rhombohedral Br₂IRb [R3̄m, #166], +1.2% uniaxial strain along [0001] | CHGNet 0.3.0+D3(BJ) (machine-learned potential) | axial stress under uniaxial loading (tensile positive) 0.044 GPa
orthorhombic O₄Rb₃Re [Imm2, #44], -1.2% uniaxial strain along [001] | AM05 | axial stress under uniaxial loading (tensile positive) -0.281 GPa
NpNi2Ge2 [P4/mmm], +1.5% uniaxial strain along [001], other dimensions held | PBEsol (remark: doubtful) | axial stress under uniaxial loading (tensile positive) 2.749 GPa
orthorhombic BaCu₃O₄ [Cmmm, #65], +1.5% uniaxial strain along [001] | r2SCAN | axial stress under uniaxial loading (tensile positive) 0.970 GPa
L21 AlCo₂Ti, +3% uniaxial strain along [001] | PBEsol (remark: doubtful) | axial stress under uniaxial loading (tensile positive) 4.779 GPa
hexagonal ordered Na₀.₅Li₀.₅BC [P6̄m2, #187], +3% uniaxial strain along [0001] | r2SCAN | axial stress under uniaxial loading (tensile positive) 6.135 GPa
perovskite-type CMn₄, +3.6% uniaxial strain along [001], other dimensions held | PBEsol (remark: doubtful) | axial stress under uniaxial loading (tensile positive) 16.18 GPa
monoclinic AuCl₃ [P2₁/c, #14], -1.5% uniaxial strain along [100] | r2SCAN+D3(BJ) | axial stress under uniaxial loading (tensile positive) -0.241 GPa
Bi-IV [Cmce], +3% uniaxial strain along [001] | PBEsol | axial stress under uniaxial loading (tensile positive) 1.538 GPa
tetragonal CuGa₄La₂Pd₃ [P4̄m2, #115], -2.4% uniaxial strain along [100], other dimensions held | r2SCAN | axial stress under uniaxial loading (tensile positive) -4.004 GPa
Heusler Co₂MnSn, +3% uniaxial strain along [110] | r2SCAN | axial stress under uniaxial loading (tensile positive) 6.945 GPa
monoclinic Cu₃In₂Sb₃Sn [Cm, #8], +3% uniaxial strain along [010] | PBEsol | axial stress under uniaxial loading (tensile positive) 0.552 GPa
cubic Ba₂O₆SeZn [Fm3̄m, #225], +2.4% uniaxial strain along [001] | r2SCAN (remark: doubtful) | axial stress under uniaxial loading (tensile positive) 1.567 GPa
hexagonal Al₃Hf₃NiPt₂ [P6̄2m, #189], +1.6% uniaxial strain along [0001] | MS-PBEl (remark: doubtful: the k-mesh, or the interpolation on it, may be too coarse) | axial stress under uniaxial loading (tensile positive) 0.762 GPa
tetragonal Nb₅Te₄ [I4/m, #87], +3% uniaxial strain along [001], other dimensions held | r2SCAN | axial stress under uniaxial loading (tensile positive) -0.008 GPa
monoclinic O₆V₂Zn [C2, #5], -2% uniaxial strain along [100] | PBEsol (remark: doubtful) | axial stress under uniaxial loading (tensile positive) 0.055 GPa
tetragonal Co₄Mo₃Ni₅ [P4/mmm, #123], -1.5% uniaxial strain along [110] | EAM (force field) (remark: doubtful) | axial stress under uniaxial loading (tensile positive) -0.274 GPa